First-principles data

Formula & Space group & Method & ΔEf [eV/atom] \\
\hline
Hf₃S₃Se₂Te & Cm & r2SCAN+rVV10 & -1.40 \\
Mg₂Zn₃STe₄ & R3m & PBEsol & -0.66 \\